Computed values

Within sX-LDA, tetragonal sodium tetrahydroborate (110) (P4$_2$/nmc, No. 137) (9.0 Å film) (remark: doubtful: it includes the strain energy of another functional's geometry) is found to have a γ$_{surf}$ of 0.19 J/m2.